First-principles data

harmonic transition-state theory on rev-vdW-DF2 predicts that the reaction CNH* → NH* + C* on Al-terminated D023-ZrAl3(110) (remark: this method missed its lab check on barriers) has a lg(k$_{fwd}$/s⁻¹) at 200 °C of 8.0, a lg(k$_{fwd}$/s⁻¹) at 300 °C of 8.9, a lg(k$_{fwd}$/s⁻¹) at 400 °C of 9.6 and a log10 of the reverse rate constant in s⁻¹ at 300 °C, per site at unit coverages of -0.8.
r2SCAN+rVV10 gives the etch step (*N)3Si(NH2) + HCl(g) → (*N)3SiCl + NH3(g) (HCl replacing NH2) on a-Si$_3$N$_4$ surface model with 4.3 NH$_2$ sites and 4.3 NH sites per nm² (at the silicon atom originally bound to nitrogen at 1.72, 1.75, 1.77 and 1.77 Å, with the 1.72 Å bond being cleaved, 1.16 nm² slab model) (remark: not checked against measurements; a proton is already shared or passed in the adsorbed state; one patch of a glass that a learned potential made; one site of one small amorphous model; the surface is metastable, as it has a lower form) an E$_{ads}$ = E(surface + reactant) − E(surface) − E(reactant) of -1.36 eV.
r²SCAN predicts that a Si_3≡C• defect near the interface of SiO$_2$ on the polar faces of 4H-SiC (0.8 Å into the 4H-SiC from interface 2, the C face, (000-1), of 4H-SiC against SiO2, total charge +1, reaction: among the atoms of C-H + H in a bond of the channel, a step that breaks C-H and Si-H and forms C-H and C-Si) (remark: one path at one site in one model; a more direct path may be much lower; the same calculation in HSE06 missed its lab check) has an E$_a$,fwd of 0.85 eV.
GGA-PBEsol predicts that the band of the Ga-O stretch of OH bonded to Ga (mixed with the bend of OH bonded to two Zn; the lower in wavenumber of 2 such; 2 modes per cell) at the reacting site before the step O-H* + HfCl4 → O-HfCl3* + HCl on amorphous InGaZnO4 with 6.9 OH per nm² (1.2 nm² cell) (remark: not checked against measurements; one small patch, and a learned potential made the glass) has an out-of-plane IR intensity per cell of 30 km/mol.
HISS gives Ru incorporated on the Si sublattice (Ru$_{\mathrm{Si}}$) in 4H-carborundum (at the h site of Si, total magnetic moment 0 μ_B for q = 0 and 1 μ_B for q = -1) (remark: such values missed their lab check) a luminescence band width at 0 K for capture of a hole by the defect with charge -1 of 0.41 eV.
HSE gives substitutional Y on the Hf site in the Mo(110)/m-HfO$_2$(010)/Mo(110) metal–insulator–metal stack (interface 1, 2.6 Å from the electrode's outermost plane, site bonded to 1 Mo and 5 O, 9.4×10¹³ /cm²) (remark: one site in one model; a hybrid's energy for a metal is a doubtful reference; not checked against measurements) an E$_f$ at the electrode's Fermi level vs. hcp Y and hcp Hf of -0.42 eV.
rev-vdW-DF2 predicts that SiH$_3$CH$_3$* → SiH$_2$CH$_3$* + H* on the Si-terminated Mo$_3$Si(110) surface with 3.7 PF$_3$/nm² preadsorbed (1.35 nm² of surface per periodic cell) (remark: this method missed its lab check on clean surfaces' barriers; the saddle has no imaginary mode on a rigid slab; the layer rearranges into a higher form than its reference, and a lower one may exist) has a TS energy vs. gas-phase reactant of -0.86 eV and a coverage-induced shift of the transition-state energy from its clean-surface value, both relative to the gas phase of 0.26 eV.
HSE predicts that V_O near the Al$_2$O$_3$/GaAs(001) interface (As-terminated GaAs) (2.5 Å deep in a-Al$_2$O$_3$ from interface 1 (top As-terminated (001) surface of GaAs), 3-fold Al-coordinated site) (remark: one site in one model) has a total spin moment in charge state +1 of 1 Bohr magnetons, a d(Al–Al), shortest across the vacancy in the +1 charge state of 2.94 angstrom and a highest Hirshfeld atomic spin density, on Al, q = +1 of 0.35 Bohr magnetons.
binary-encounter-Bethe (BEB) theory on G0W0 levels//ωB97X-D3(BJ) gives gaseous In(CF3)2 (name: bis(trifluoromethyl)indium) (remark: not checked against measurements) an electron ionization (EI) cross-section peak energy of 111 eV.
RPBE gives H migration in bulk fcc Cu (remark: the same calculation in r2SCAN missed its lab check) a relative energy of substitutional H, referenced to the most stable H state there of 0.84 eV and an energy difference between interstitial H and the most stable state of H there of 0.00 eV.
GGA-PBEsol gives the (331) surface of Ni in Fm-3m (unreconstructed, vicinal to (111)) (remark: not checked against measurements) a work function φ of 4.8 eV. Experimentally, Ni (fcc, Fm-3m) has a work function of 5 eV (photoelectric).
HSE06 on r2SCAN geometries gives an O atom (bonded to 3 In and 1 Ga at 1.87 to 2.30 Å) in indium gallium oxide (amorphous, 2 In per 1 Ga) (pristine structure from quench run 7) (remark: such values missed their lab check; a learned potential made the glass) a nuclear quadrupole coupling constant C_Q of ¹⁷O of 3.70 MHz.
r2SCAN on r2SCAN+rVV10 geometries gives a surface O atom (bonded to 2 Hf, and to Br of the adsorbate; 0.1 Å above the adsorbate-free surface's top heavy atom) beside reacted Br2 (split into Br (on Hf) and Br (on O)) on clean monoclinic HfO$_2$($\bar{1}$11) surface (adsorbate coverage of 0.76 per nm²) (remark: other products may be lower) a ground-state partial charge on O from Bader analysis of -1.01 e.
RPBE//r2SCAN+rVV10 gives the removal of one surface atom as TaF(g) on F-covered cubic TaN(100) at a coverage of 15.6 F atoms/nm², starting from the clean surface (simulation cell with a 0.77 nm² cross-section parallel to the surface) (remark: not checked against measurements; a rebuilt layer, which a real surface needn't reach; an upper bound; r2SCAN+rVV10's magnetism here may be an artefact; the slab may be too thin; the starting surface has a lower form) a lowest removal energy found among the sites, with any ligands supplied by the surface of 6.68 eV.
RPBE//r2SCAN+rVV10 predicts that the removal of one surface atom as MoO2Cl2(g) on (2×1) O/Mo(110) surface (1/2 ML O in 3-fold hollows) with an additional 10.7 adsorbed Cl per nm² (simulation cell with a 1.12 nm² cross-section parallel to the surface) (remark: not checked against measurements; a rebuilt layer, which a real surface needn't reach; an upper bound) has a lowest removal energy found among the sites, with any ligands supplied by the surface of 1.03 eV.
HSE gives a C–Li defect pair (C$_{\mathrm{O}}$–Li$_{\mathrm{i}}$) in monoclinic gallia (charge 0, spin 1/2, on the O site with 4 Ga at a mean 2.01 Å, about C1 symmetry, nucleus: Li with 3 O at 1.78 to 1.89 Å, 1 C at 2.17 Å and 2 Ga at 2.27 to 2.33 Å, part of the defect, 2.17 Å from the atom with the most spin) (remark: this charge is never the stable one) a smallest-magnitude principal value of the ⁷Li hyperfine tensor of -2.48 MHz, a ⁷Li A-tensor eigenvalue with the second-largest absolute value of 2.53 MHz and a ⁷Li A-tensor eigenvalue with the largest absolute value of -3.20 MHz.
HSE gives Cl on O's site next to Y on Al's site in alpha-Al2O3 in R-3c (charge 0, spin 1/2, about C1 symmetry, nucleus: O with 3 Al at 1.83 to 1.97 Å and 1 Y at 2.35 Å, 2.35 Å from the atom with the most spin) (remark: this charge is never the stable one) a ¹⁷O hyperfine coupling (A$_{xx}$ + A$_{yy}$ + A$_{zz}$)/3 of -13.6 MHz, an A$_{dip}$(¹⁷O) (A∥ = A$_{iso}$ + 2A_dip) of -2.17 MHz, an oxygen-17 quadrupole coupling constant (QCC) of 2.94 MHz, an asymmetry parameter η of 0.68, a Voronoi atomic spin population ρ of 0.038 electrons and a l = 0 projected spin population in the atom's PAW sphere of 0.001 electrons.
PW6B95-D3(BJ)//ωB97X-D3(BJ) gives the vapor-phase conversion of CuI and N$_2$O to CuOI and N$_2$ via oxygen transfer (remark: the same calculation in ωB97M-V missed its lab check on activation energies; a far lower saddle may exist) a TS enthalpy at 298 K vs. separated reactants (triplet path, step 1 of 2) of 183.4 kJ mol⁻¹.
RPBE on r2SCAN geometries predicts that Mg migration by the vacancy mechanism in TiSi2 in Cmcm (on Si's site, paired with a vacancy of Si, axes a < c < b, rich limits set by the pure elements or spontaneous vacancies, ignoring other compounds) (remark: the same calculation in r2SCAN missed its lab check; diffusion in real samples may be far faster) has a Q with thermal equilibrium vacancies (Ti-rich limit) of 0.65 eV and a Q with thermal equilibrium vacancies (Si-rich limit) of 1.34 eV.
RPBE//rev-vdW-DF2 predicts that RuCl2(CO) adsorbed on Al/Ru-terminated RuAl(110) (remark: the same calculation in rev-vdW-DF2 missed its lab check) has an energy of formation from Ru(s), CH$_4$(g), H$_2$O(g), HCl(g) and H$_2$(g) of 0.72 eV.
rev-vdW-DF2 gives an ordered monolayer of the carboxylic acid C7H6O2 (R-COOH → RCOO* + ½ H2, R = phenyl) on clean Pt(111) (coverage 5 molecules nm⁻², 2 per surface cell) a mean number of surface anchoring bonds of 2 per molecule and an average adsorbate–substrate bond length d(O–Pt) of 2.12 angstrom.
LAK on r2SCAN geometries gives an O atom (bonded to 1 In, 1 Ga and 1 Zn; 3.33 Å from the defect) at interstitial H (charge -1; as H on metal; nearest metals In at 1.9 Å, In at 2.0 Å, In at 3.0 Å, Zn at 3.5 Å and Zn at 3.6 Å) in amorphous In-Ga-Zn oxide (In:Ga:Zn = 2:1:3) (remark: such values missed their lab check; a learned potential made the glass; usually not the lowest form at this charge; includes a lasting rearrangement of the glass) a nuclear quadrupole coupling constant C_Q of ¹⁷O of 3.18 MHz.
r2SCAN with HSE06 band edges gives Ta incorporated on the Si sublattice (Ta$_{\mathrm{Si}}$) in zircon-type ZrSiO$_4$ (under the most favourable growth conditions for the dopant, Δμ_Ta = -0.46 eV and Δμ_Si = -1.02 eV relative to the elemental phases) (remark: not converged with the cell's size; not checked against measurements) a formation energy E$_f$ of the defect with charge +1 for a Fermi level at the top of the valence band of -2.22 eV, a formation energy E$_f$ of the defect with charge 0 for a Fermi level at the top of the valence band of 2.94 eV, a formation energy E$_f$ of the defect with charge -1 for a Fermi level at the top of the valence band of 8.90 eV, a formation energy E$_f$ of the defect with charge -2 for a Fermi level at the top of the valence band of 14.66 eV, a formation energy E$_f$ of the defect with charge -3 for a Fermi level at the top of the valence band of 20.81 eV and a formation energy with the Fermi level at midgap of 1.00 eV.
LC-ωPBE gives a Ge dangling bond (backed by two Si and one Ge) near the interface of SiO2 on relaxed Si0.5Ge0.5(001) (1.4 Å into the Si0.5Ge0.5 from interface 1, total charge 0, reaction: Ge• + H2O → Ge-OH + H) (remark: one path at one site in one model; the released atom ends up bonded, not free; not checked against measurements) an initial-state energy relative to the isolated neutral dangling bond and gas-phase H$_2$O of 0.20 eV, an energy of the transition state with respect to the neutral dangling bond plus free H$_2$O of 1.93 eV and an energy of the final state with respect to the neutral dangling bond plus free H$_2$O of 0.91 eV.